| formula | symmetry | system | functional | remark | electron band mass [m₀] |
|---|---|---|---|---|---|
| Bi2SbAsS4I4 | Pm, monoclinic | - | PBE+D3(BJ) | - | 0.34 |
| GeSn2N4 | R3m, rhombohedral | - | r2SCAN+rVV10 | - | 0.10 |
| InGaAlP3 | Imm2 | - | optB88-vdW | - | 0.13 |
| Ba2WTeO8 | I-4 | - | revPBE | - | 1.10 |
| Sn2SiGeO8 | Pm, monoclinic | - | PBEsol | - | 0.24 |
| BiSb3Se4Te2 | Pm, monoclinic | 2D sheet, 1 ML | PBE+D3(BJ) | - | 0.10 |
| alpha-molybdenum trioxide | Pnma, orthorhombic | - | r2SCAN+rVV10 | - | 1.01 |
| Rb2SnBr3Cl3 | Fmm2, orthorhombic | - | PBE | - | 0.47 |
| GaAl2InO6 | Cm | - | PBE+D3(BJ) | - | 0.28 |
| LuSiGeNbO8 | I-4m2, tetragonal | - | WC | - | 2.39 |
| Cu3AgBr4 | P-43m, cubic | - | vdW-DF-cx | - | 0.17 |
| Ag4SO | P-43m, cubic | - | r²SCAN | - | 0.39 |
| AlNbO4 | Pbcn | - | PBEsol | - | 0.97 |
| SnGe2Si9 | Cm | - | PBE | - | 0.28 |
| GeP | C2/m | sheet, 1 layer | PBE+D3(BJ) | doubtful: the result may owe much to the strain of another method's geometry | 0.25 |
| Mg3H2Cl4 | I4/mmm | - | PBEsol | doubtful | 0.65 |
| Ga4TeSSe2 | P3m1, trigonal | - | r2SCAN+D3(BJ) | - | 0.17 |
| copper(I) iodide | P3m1, trigonal | 2D sheet, 1 ML | r²SCAN | - | 0.41 |
| PbHgSe2 | R3m, rhombohedral | - | r2SCAN+D3(BJ) | - | 0.29 |
| Cd6SeTe5 | Cm | - | LDA | - | 0.05 |
| La2Y2ScAl3O12 | P-4, tetragonal | - | PBEsol | - | 0.71 |
| SbPO4 | - | sheet | GLLB-SC | - | 5.35 |
| Cs2CdHgF6 | Fm-3m, cubic | - | PBE | - | 0.40 |
| ScCdInO4 | R3m, rhombohedral | - | PBE | - | 0.25 |
| SnGe3O4 | - | 2D sheet | r²SCAN | - | 0.72 |
| Al3SbAs2 | Cmc21, orthorhombic | - | PBE | doubtful | 0.17 |
| ZnCdSn2O6 | R3, rhombohedral | - | PBE+D3(BJ) | - | 0.17 |
| Zn5S2Se2Te | Imm2, orthorhombic | - | r²SCAN | - | 0.15 |
| MgCdCu4Si2Se8 | Pm | - | PBE | - | 0.09 |
| Sc2GaAlN4 | Cm, monoclinic | - | r²SCAN | - | 0.43 |
| cesium platinum iodide | Fm-3m, cubic | - | PBEsol | - | 0.32 |
| Sc4AlN5 | Immm, orthorhombic | - | r²SCAN | doubtful | 0.29 |